Computed values

[r2SCAN meta-GGA] monoclinic Ba2BiO6Sb: energy of formation = -2.29 eV per atom
[HSE06 hybrid DFT] Ag2Au4Pd5 (P-1) (remark: doubtful: it includes the strain energy of another functional's geometry): energy of formation = -0.15 eV per atom
[SevenNet-l3i5 (machine-learned potential)] La4PSe3 (I4/mmm): energy of formation = -1.94 eV per atom
[SevenNet-l3i5 (machine-learned potential)] La4Pt4Sr (I4/m): energy of formation = -1.05 eV per atom
[HSE06 hybrid DFT] Al2GaInP2Sb2 (P1) (remark: doubtful: it includes the strain energy of another functional's geometry): energy of formation = -0.37 eV per atom
[MACE-MPA-0 (machine-learned potential)] Fe3Pt4Ti2 (C2/m): energy of formation = -0.55 eV per atom
[PET-OMAD-S (machine-learned potential)] AuPtSn2Sr (P4/nmm): energy of formation = -0.71 eV per atom
[HSE06 hybrid DFT] FePt2 (P-62m) (remark: doubtful: it includes the strain energy of another functional's geometry): energy of formation = -0.43 eV per atom
[HSE06 hybrid DFT] C3MnSc3 (Cmcm) (remark: doubtful: it includes the strain energy of another functional's geometry): energy of formation = -0.29 eV per atom
[r2SCAN+rVV10] GeSeTe (P2_1/m): energy of formation = -0.10 eV per atom
[WC] Au5Pd4Sc (P-1) (remark: doubtful: it includes the strain energy of another functional's geometry): energy of formation = -0.39 eV per atom
[PET-MAD-S 1.6 (machine-learned potential)] As2Fr2Sb (C2/m): energy of formation = -0.46 eV per atom
[SevenNet-0 (machine-learned potential)] AgCs6CuK4Sb4 (P2/m): energy of formation = -0.37 eV per atom
[r2SCAN meta-GGA] CuIn2Sb2 (P2_1/c): energy of formation = 0.01 eV per atom
[GGA-PBEsol] Fr4HfTe4 (I-42m): energy of formation = -0.96 eV per atom
[TM] AlCu2Pd (F-43m) (remark: doubtful: it includes the strain energy of another functional's geometry): energy of formation = -0.36 eV per atom
[rVV10] Hf2S8SnZr (C2/m): energy of formation = -1.37 eV per atom
[WC] Ba4SrCaO6 (C2/m) (remark: doubtful: it includes the strain energy of another functional's geometry): energy of formation = -2.65 eV per atom
[TM] BiKSSe (Cm) (remark: doubtful: it includes the strain energy of another functional's geometry): energy of formation = -0.87 eV per atom
[GGA-PBEsol] NbNiO4 (I4_1md): energy of formation = -1.85 eV per atom
[HSE06 hybrid DFT] BaO6SrTaZr (F-43m): energy of formation = -3.15 eV per atom
[OFR2] AuPdSn4 (P4/mmm): energy of formation = -0.22 eV per atom
[vdW-DF-C09] Mo4Pd3Pt5 (C2) (remark: doubtful: it includes the strain energy of another functional's geometry): energy of formation = -0.31 eV per atom
[r2SCAN+SOC] N2YZr (R-3m) (remark: doubtful: it includes the strain energy of another functional's geometry): energy of formation = -1.99 eV per atom
[WC] LaSc2Rh9 (C2/m) (remark: doubtful: it includes the strain energy of another functional's geometry): energy of formation = -0.51 eV per atom
[N12] Ir6La2Si6Sr (Fmmm) (remark: doubtful: it includes the strain energy of another functional's geometry): energy of formation = -1.06 eV per atom
[r2SCAN+rVV10] AgC2F6O6S2 (P-1): energy of formation = -1.40 eV per atom
[r2SCAN+rVV10+SOC] S3Se3TiZr2 (Cm) (remark: doubtful: it includes the strain energy of another functional's geometry): energy of formation = -1.61 eV per atom
[HSE06+D3(BJ)] Mo2NbSe4Te2 (Cm) (remark: doubtful: it includes the strain energy of another functional's geometry): energy of formation = -0.62 eV per atom
[GGA-PBEsol] AlGaInP3 (Cc): energy of formation = -0.39 eV per atom
[OFR2] PtRh2Ru (I4/mmm) (remark: doubtful: it includes the strain energy of another functional's geometry): energy of formation = -0.01 eV per atom
[GGA-PBEsol] Ir8Nb3Ta (P1): energy of formation = -0.55 eV per atom